Calculated properties

With r²SCAN, we obtain for GaCo₄Fe₃ (P4/mmm) a zz component of the Co electric-field-gradient tensor in its principal axis system of 0.08 ×10²¹ V/m², a Co quadrupolar asymmetry parameter ηQ of 0.06, a magnitude of e²qQ/h at the Co site of 0.770 MHz, a highest zero-field quadrupole resonance frequency of the Co nuclei of 0.165 MHz, a zz component of the Ga electric-field-gradient tensor in its principal axis system of 0.28 ×10²¹ V/m² and a Ga quadrupolar asymmetry parameter ηQ of 0.00.
With r2SCAN+rVV10, we obtain for Bi₂Sn₂Y₅ (Cmce) a Bi 6s PDOS per atom integrated over occupied states of 1.6, an occupied Bi 6s band center relative to the Fermi level of -11.31 eV, a Bi 6p PDOS per atom integrated over occupied states of 3.8 and an occupied Bi 6p band center relative to the Fermi level of -2.81 eV.
Calculations on AlW₃V₄ (Pmmm) with r²SCAN yield a theoretical band gap Eg of 0.00 eV.
Calculations on Ir₃ScSi₇ (R3̄c) with r²SCAN yield an average Bader charge of Sc of 1.73 e, an average Bader charge of Ir of -2.05 e and an average Bader charge of Si of 0.63 e.
With r²SCAN, we obtain for NpTh₂N₅ (C2/c) a conduction-band density-of-states effective mass of 13 m0, an effective density of states in the conduction band at 300 K of 1.2e+21 cm⁻³, a spacing of the two lowest CBs of 0.00 eV, a hole effective mass mh* of 1.5 m0, a hole DOS effective mass of 2.3 m0 and a valence band effective density of states Nv at 300 K of 8.5e+19 cm⁻³.
With r²SCAN, we obtain for Ag₂PtY₅ (Pbam) a Drude plasma energy ħΩ_p of 2.22 eV, an rms electron group velocity at EF of 2.29 ×10⁵ m/s, a resistivity–mean free path product (ρλ) of 24.8 ×10⁻¹⁶ Ω m², a minimum plasma frequency of 1.51 eV, a maximum Drude plasma frequency of 2.64 eV and a resistivity scaling figure of merit ρλ for the best axis of 19.6 ×10⁻¹⁶ Ω m².
With r2SCAN+rVV10, we obtain for Ga₂BaBr₆ (R3) a Ba 5p PDOS per atom integrated over occupied states of 6.0, a VBM-referenced center of mass of the occupied Ba 5p partial DOS of -12.18 eV, a Ga 4s PDOS per atom integrated over occupied states of 1.1, a VBM-referenced center of mass of the occupied Ga 4s partial DOS of -6.26 eV, a Ga 4p PDOS per atom integrated over occupied states of 1.7 and a Br 4p PDOS per atom integrated over occupied states of 5.4.
With r²SCAN, we obtain for GaLa₂Ge (Amm2) a saturation magnetic polarisation Js of 0.11 T and a spin polarization at the Fermi level of 49 %.